Calculated properties

PdMgLa₄ (F-43m, cubic) was studied in PBEsol, where its net magnetization equals 0.00 μB/atom.
Ta₄BaO₈ (P-6m2, hexagonal) was studied in r2SCAN (remark: the magnetic order is undecided), where its net magnetization equals 0.05 μB/atom.
ThLa₃O₅N (P-3m1, trigonal) was studied in HSE06, where its net magnetization equals 0.00 μB/atom.
Within r2SCAN, Sn₁₄Ga₂Dy (F-43m, cubic) (remark: 4f moments left out) is found to have a net magnetization of 0.00 μB/atom.
Within r2SCAN, Ag4Au4Cd (I4/mmm) is found to have a net magnetization of 0.00 μB/atom.
Within r2SCAN, Ge₄TeO₁₁ (P-1, triclinic) is found to have a net magnetization of 0.00 μB/atom.
AlMgBO₄ (Imma, orthorhombic) was studied in r2SCAN, where its net magnetization equals 0.00 μB/atom.
MoSc₁₀N₁₁ (C2/m, monoclinic) was studied in PBEsol, where its net magnetization equals 0.00 μB/atom.